Computed values

compound & symmetry & case & theory & remark & result & experiment \\
\hline
Co$_{3}$Si & P6$_{3}$/mmc & - & HISS & - & computed energy band gap 0.00 eV & Co3Si (phase not stated): band gap 0 eV (metallic, no gap) \\
CsAgAu$_{2}$Se$_{2}$ & C2/m & - & PET-OMat-S (machine-learned potential) & - & bulk modulus B$_{0}$ 9 GPa & - \\
D019 Ti3In & P63/mmc & - & DFT (PBEsol) & - & enthalpy of formation -0.18 eV atom⁻¹ & - \\
BaAlGaB2O7 & R3 & +2.4% uniaxial strain along [11-20], other dimensions held & r2SCAN meta-GGA & - & computed minimum direct band gap 4.892 eV & - \\
SnSi$_{3}$ & Imm2 & ε_[001] = +0.8%, uniaxial & HSE06 hybrid DFT & - & computed energy band gap 0.68 eV & - \\
TiCo$_{2}$Al$_{2}$ & I4/mmm & pressurized to 2 GPa & r2SCAN-L & - & D(E) averaged from about 0.2 eV below to about 0.2 eV above E$_{F}$ 0.767 states/eV per atom; spin polarisation in the vicinity of the Fermi level -21.02 %; maximum local spin moment 1.381 μ_B & - \\
MgBi$_{2}$ & I4$_{1}$22 & - & DFT-LDA & without LO-TO splitting & highest optical phonon frequency at Γ 239 1/cm & - \\
Cd2MnI6 & P-31m & - & optPBE-vdW & - & enthalpy of formation -0.85 eV atom⁻¹ & - \\
CaAu$_{2}$As$_{2}$ & I4/mmm & - & DFT (PBEsol) & - & volume per atom 20.6 Å3/atom & - \\
ZnAlNO & Pmc2$_{1}$ & - & r2SCAN+D3(BJ)-ATM & - & computed energy band gap 2.51 eV & - \\
InGaBAlAs$_{4}$ & Pm & - & mTASK & - & m$_{e}$* 0.08 m_0 & - \\
BaGaH$_{5}$ & F$\bar{4}$3m & - & r2SCAN meta-GGA & - & enthalpy of formation -0.32 eV atom⁻¹ & - \\